monoclinic HfO2 in P21/c, La on Hf's site, charge -1
functional: r2SCAN
net Bader charge of one hafnium atom located 3.6 Å from the centre of the defect: 2.64 e
net Bader charge of one oxygen atom located 3.6 Å from the centre of the defect: -1.31 e
net Bader charge of one oxygen atom located 4.3 Å from the centre of the defect: -1.29 e
net Bader charge of one oxygen atom located 4.6 Å from the centre of the defect: -1.35 e